Calculated properties

## ordered Ca4As2.5P0.5 [#82], neutral vacant Ca site (VCa) (site 1 of 2), 28-atom cell, from the pure elements
WC results
remark: doubtful: it includes the strain energy of another functional's geometry
E_form: 3.12 eV

## Zr8C4N3O [R-3m], neutral C vacancy (site 2 of 2), 32-atom cell, from the pure elements
DFT-r2SCAN results
E_form: 2.20 eV

## Ta-Zn compound Ta8Zn [#139], neutral vacant Ta site (VTa) (next to 12 Ta and 2 Zn), 27-atom cell, Zn-rich
DFT-PBEsol results
E_form: 3.07 eV

## Ti-Nb-Mo-Al compound TiNbMoAl5 [#123], neutral Al-on-Mo antisite defect (AlMo), 32-atom cell, from the pure elements
PET-OMAD-S (machine-learned potential) results
E_form: -0.97 eV

## Cs2Te3 (cesium telluride) [#71], neutral vacant Cs site (VCs), 35-atom cell, Cs-rich
DFT-PBEsol results
E_form: 2.52 eV

## Mo-Ag compound Mo5Ag [#12], neutral Ag-on-Mo antisite defect (AgMo) (site 3 of 3), 36-atom cell, Ag-rich
BEEF-vdW results
remark: doubtful: it includes the strain energy of another functional's geometry
E_form: 1.41 eV

## KNiIrCl6 (potassium nickel iridium chloride) [#149], neutral H interstitial (H(i)), 27-atom cell, from the pure elements
DFT-HSE06 results
remark: doubtful: it includes the strain energy of another functional's geometry
E_form: 1.39 eV

## CrAuSe4 (chromium gold selenide) [#10], neutral vacant Au site (VAu), 24-atom cell, from the pure elements
r²SCAN+rVV10 results
remark: doubtful: it includes the strain energy of another functional's geometry
E_form: 1.88 eV

## La6Ga2NO [#225], neutral La self-interstitial (La(i)), 30-atom cell, from the pure elements
DFT-r2SCAN results
E_form: 3.12 eV

## Li2ScMnSe4 [P2/m], neutral Mn vacancy, 32-atom cell, from the pure elements
DFT-PBEsol results
E_form: 1.54 eV

## HfPd5Al [P4/mmm], neutral Hf-on-Al antisite, 56-atom cell, from the pure elements
PET-MAD-S 1.6 (machine-learned potential) results
E_form: 1.39 eV

## Zr-Ga-Bi compound Zr6GaBi2 [#189], neutral vacant Zr site (VZr) (12-fold site), 27-atom cell, from the pure elements
DFT-PBEsol results
E_form: 2.44 eV